Calculated properties

When the reaction [C4H7O]* + Ru(PhEt)(Et-chd) → [C4H7O]Ru(PhEt)* + Et-chd (Ru(PhEt)(Et-chd) = (1-ethyl-1,4-cyclohexadiene)(ethylbenzene)ruthenium) at a full inhibitor layer of butanal (bound by butanal → C4H7O* + ½ H2; 5.6 per nm²) on clean (100)-oriented TiN surface (10 Pa gas pressure, 1.78 nm² cell) is calculated with transition-state theory on rev-vdW-DF2//r2SCAN+rVV10 (remark: not checked against measurements; from a constrained structure, not a true saddle; its electronic state is in doubt; with estimated vibrations), the Arrhenius activation energy of the reaction from the adsorbed state (250 °C) is 5.32 eV and the log10 of the rate constant of the reaction from the adsorbed state in s⁻¹ (250 °C) is -37.4.